Simulation summary

When Ti₂ZnN MAX phase (under biaxial strain of -1% in the (0001) plane) is calculated with PET-MAD-S 1.6 (machine-learned potential) (remark: without LO-TO splitting), the top zone-centre optical mode is 633 1/cm. When Heusler VRu₂Ga is calculated with DFT-LDA (remark: without LO-TO splitting), the top zone-centre optical mode is 254 1/cm. When tetragonal ordered Ta₁.₅Nb₀.₅W (space group P4/mmm) is calculated with r²SCAN (remark: without LO-TO splitting), the top zone-centre optical mode is 209 1/cm. We ran r²SCAN on ScTaO4 (space group C2/m) (remark: without LO-TO splitting) and found that its top zone-centre optical mode is 875 1/cm. When orthorhombic VNi (space group Cmmm) is calculated with HISS (remark: doubtful: it relaxed to a cell whose proportions differ from the given one's by over 8%; without LO-TO splitting), the top zone-centre optical mode is 332 1/cm. We ran GGA-PBEsol on orthorhombic ordered Hf₀.₅Zr₀.₅B (space group Amm2) (remark: without LO-TO splitting) and found that its top zone-centre optical mode is 637 1/cm. We ran optPBE-vdW on orthorhombic GeO (germanium(II) oxide) (space group Imm2) (remark: without LO-TO splitting) and found that its top zone-centre optical mode is 591 1/cm. When rhombohedral ordered Mg₀.₇₅Cd₀.₂₅S₀.₂₅Te₀.₇₅ (space group R3m) is calculated with PET-OMat-S (machine-learned potential) (remark: without LO-TO splitting), the top zone-centre optical mode is 286 1/cm. We ran r²SCAN on tetragonal Fr₂RbH₃ (space group I4/mmm) (remark: without LO-TO splitting) and found that its top zone-centre optical mode is 634 1/cm. We ran PET-MAD-S 1.6 (machine-learned potential) on NiPdAg2O4 (space group P2/m) (+1% biaxial strain in the (001) plane) (remark: without LO-TO splitting) and found that its top zone-centre optical mode is 670 1/cm. When Cd2Zn3Se5 (space group I-4m2) is calculated with r²SCAN (remark: without LO-TO splitting), the top zone-centre optical mode is 229 1/cm. We ran PET-OMat-S (machine-learned potential) on BeHg4STe4 (space group Imm2) (remark: without LO-TO splitting) and found that its top zone-centre optical mode is 411 1/cm. When hexagonal Mg₃Ir₂PtIn₃ (space group P6̄2m) is calculated with SevenNet-l3i5 (machine-learned potential) (remark: without LO-TO splitting), the top zone-centre optical mode is 302 1/cm. We ran PET-OMat-S (machine-learned potential) on Li4CaN2 (space group R-3m) (remark: without LO-TO splitting) and found that its top zone-centre optical mode is 526 1/cm. When monoclinic Zn₂As₂O₇ (zinc pyroarsenate) (space group C2/m) (15 GPa) is calculated with PET-OMat-S (machine-learned potential) (remark: without LO-TO splitting), the top zone-centre optical mode is 1017 1/cm. When fluorite-type PtAl2 (space group Fm-3m) (-3.6% uniaxial strain along [001], other dimensions held) is calculated with HSE (remark: without LO-TO splitting), the top zone-centre optical mode is 339 1/cm. When rhombohedral K₂RbBiF₆ (space group R3) (under biaxial strain of +1% in the (112̄0) plane) is calculated with r²SCAN (remark: without LO-TO splitting), the top zone-centre optical mode is 424 1/cm. When TiSn2Se6 (space group C2/m) (-3.6% uniaxial strain along [010], other dimensions held) is calculated with r2SCAN+D3(BJ) (remark: without LO-TO splitting), the top zone-centre optical mode is 280 1/cm. We ran PET-OMAD-S (machine-learned potential) on tetragonal BeCu₂PbSe₄ (space group I4̄2m) (remark: without LO-TO splitting) and found that its top zone-centre optical mode is 509 1/cm. We ran r²SCAN on monoclinic NiAg₄Sn (space group C2/m) (remark: without LO-TO splitting) and found that its top zone-centre optical mode is 188 1/cm. We ran SevenNet-l3i5 (machine-learned potential) on monoclinic PbSnS₃ (space group C2/m) (remark: without LO-TO splitting) and found that its top zone-centre optical mode is 323 1/cm. We ran GGA-PBEsol on tetragonal Cs₂KMoBrF₅ (space group I4mm) (remark: without LO-TO splitting) and found that its top zone-centre optical mode is 477 1/cm. We ran PET-OMat-S (machine-learned potential) on MgCdGe2As4 (space group I-4) (+2% uniaxial strain along [100], other dimensions held) (remark: without LO-TO splitting) and found that its top zone-centre optical mode is 270 1/cm. When beta-platinum(IV) oxide (space group Pnnm) (-1.5% [001] uniaxial strain) is calculated with WC (remark: without LO-TO splitting), the top zone-centre optical mode is 707 1/cm. Experimentally, unstrained PtO2 (α, P-3m1) has a highest zone-centre phonon of 560 cm⁻¹ (Eg, highest of Raman-active modes only, Raman scattering). We ran GGA-PBEsol on C49 zirconium disilicide (-3% [100] uniaxial strain) (remark: without LO-TO splitting) and found that its top zone-centre optical mode is 456 1/cm. We ran DFT-LDA on HgGeS (space group P3m1) (-2.4% biaxial strain in the (0001) plane) (remark: without LO-TO splitting) and found that its top zone-centre optical mode is 382 1/cm. When rhombohedral RbCa₂O₆At (space group R3̄) is calculated with HISS+SOC (remark: without LO-TO splitting), the top zone-centre optical mode is 726 1/cm. When tetragonal Cd₂GeO₄ (cadmium orthogermanate) (space group I4̄2m) is calculated with HSE (remark: without LO-TO splitting), the top zone-centre optical mode is 765 1/cm. When monoclinic PS₂ (space group C2/m) is calculated with MACE-MPA-0+D3(BJ) (machine-learned potential) (remark: without LO-TO splitting), the top zone-centre optical mode is 448 1/cm. We ran r²SCAN on rhombohedral CdPbF₆ (space group R3̄) (under biaxial strain of +1.5% in the (0001) plane) (remark: without LO-TO splitting) and found that its top zone-centre optical mode is 542 1/cm. We ran r²SCAN on InGa2Al3As4Sb2 (space group Cm) (-3% uniaxial strain along [100]) (remark: without LO-TO splitting) and found that its top zone-centre optical mode is 365 1/cm. When Li2MgZnAs2 (space group P-4m2) is calculated with HSE (remark: without LO-TO splitting), the top zone-centre optical mode is 408 1/cm.